| crystal | functional | remark | result |
|---|---|---|---|
| Bi impurity in Cu at 465 °C and +1.5 GPa | Our DFT code (LDA) | positive pressure is hydrostatic tension | solute-vacancy binding energy 0.773 eV; attempt frequency 2.52 THz; log10 of the solute's D in cm²/s -11.30 |
| Cd impurity in Cu at 550 °C and −0.8 GPa | VASP (PBE) | positive pressure is hydrostatic tension | solute-vacancy binding energy 0.220 eV; exchange barrier 0.396 eV; log10 of the solute's D in cm²/s -12.39 |
| Sb impurity in Ir at 800 °C and +0.9 GPa | DFT-PBEsol | positive pressure is hydrostatic tension | solute-vacancy binding energy 0.683 eV; solute's relaxation volume 5.04 Å³; attempt frequency 2.22 THz |
| Sn impurity in Cu at 400 °C and −1.5 GPa | Our DFT code (LDA) | positive pressure is hydrostatic tension | solute-vacancy binding energy 0.465 eV; solute's relaxation volume 10.2 Å³; attempt frequency 3.41 THz; log10 of the solute's D in cm²/s -15.97 |